When Rb4IBr3F4 (space group Amm2, No. 38) is calculated with DFT (r2SCAN), the electron effective mass is 1.28 mₑ.
We ran HSE03 on AuAlS2 (space group P2/c, No. 13) and found that its electron effective mass is 0.28 mₑ.
We ran hybrid DFT (HSE06) on ordered OsSi0.75Ge0.25 (space group R3, No. 146) and found that its electron effective mass is 1.45 mₑ.
When a sheet of CaOCl (space group C2/m, No. 12) (2-layer slab) is calculated with HISS, the electron effective mass is 0.77 mₑ.
When ordered IrSbSe0.25S0.75 (space group R3, No. 146) is calculated with revTPSS (remark: doubtful), the electron effective mass is 0.86 mₑ.
We ran rVV10 on MgGe2I6 (space group C2/m, No. 12) and found that its electron effective mass is 0.40 mₑ.
When TeSeO4 (space group C222_1, No. 20) is calculated with DFT-PBEsol (remark: doubtful), the electron effective mass is 0.93 mₑ.
We ran DFT (r2SCAN) on Zn2AgF5 (space group Cmcm, No. 63) and found that its electron effective mass is 0.46 mₑ.
We ran DFT (r2SCAN) on ScSbO4 (space group P2_1/c, No. 14) and found that its electron effective mass is 0.48 mₑ.
We ran SCAN+rVV10 on Lu4S5O3 (space group Cm, No. 8) (remark: doubtful) and found that its electron effective mass is 1.06 mₑ.
We ran rVV10 on a sheet of Mo3S2Se4 (space group Cm, No. 8) (2-layer slab) and found that its electron effective mass is 0.56 mₑ.
We ran HSE06+D3 on a sheet of PdP2S6 (space group C2, No. 5) (1L nanosheet) and found that its electron effective mass is 0.99 mₑ.
When a sheet of AuGaTe2 (space group Ibam, No. 72) (1L nanosheet) is calculated with r²SCAN+D3(BJ), the electron effective mass is 0.23 mₑ.
When InAl2As3 (space group Pmn2_1, No. 31) is calculated with HISS, the electron effective mass is 0.32 mₑ.
When magnesium zirconium trioxide (space group Pnma, No. 62) is calculated with optPBE-vdW, the electron effective mass is 1.10 mₑ.
When BaCaCdPBi (space group Cmc2_1, No. 36) is calculated with GLLB-SC, the electron effective mass is 0.12 mₑ.
We ran rVV10 on a sheet of Zr2Pt3Se10 (space group C2/m) (2 layers) and found that its electron effective mass is 0.64 mₑ.
We ran MVS on RbSrCl2Br (space group P4/mbm, No. 127) and found that its electron effective mass is 0.43 mₑ.
We ran rVV10 on Cu3Al2InSe6 (space group C2, No. 5) (remark: doubtful: the gap is so narrow that the bands may be inverted) and found that its electron effective mass is 0.11 mₑ.
We ran DFT-PBEsol on Ca4SnGeTe6 (space group C2/m) (remark: doubtful) and found that its electron effective mass is 0.12 mₑ.
We ran HISS on Ba5Bi2O2 (space group C2/m, No. 12) and found that its electron effective mass is 0.67 mₑ.
When Sn2ZnO3 (space group Pmn2_1, No. 31) is calculated with DFT-PBEsol (remark: doubtful), the electron effective mass is 0.39 mₑ.
We ran HLE17 on MgCdZnSe2S (space group C2, No. 5) and found that its electron effective mass is 0.21 mₑ.
When ScSbS3 (space group C2/m) is calculated with rev-vdW-DF2, the electron effective mass is 0.66 mₑ.
We ran MS2 on GaAl3AsPSb2 (space group Cm) (remark: doubtful) and found that its electron effective mass is 0.31 mₑ.
When Zn4In2AsPN8 (space group Pm, No. 6) is calculated with DFT (r2SCAN), the electron effective mass is 0.21 mₑ.
When KLiMgO2 (space group C2/m, No. 12) is calculated with DFT-PBEsol, the electron effective mass is 0.43 mₑ.
We ran rev-vdW-DF2 on a sheet of WSSe (space group Pnnm, No. 58) (3-layer slab) (remark: doubtful) and found that its electron effective mass is 0.56 mₑ.
When LaAlO3 (space group Imma) is calculated with DFT (r2SCAN), the electron effective mass is 0.62 mₑ.
We ran HISS on MgAc2O4 (space group I4/mmm, No. 139) and found that its electron effective mass is 0.46 mₑ.
We ran DFT (LDA) on a sheet of AsNbO4 (space group P-1, No. 2) (1L nanosheet) and found that its electron effective mass is 2.13 mₑ.
When ordered Mg0.5Zn0.5Se (space group Pmc2_1, No. 26) is calculated with DFT (r2SCAN), the electron effective mass is 0.18 mₑ.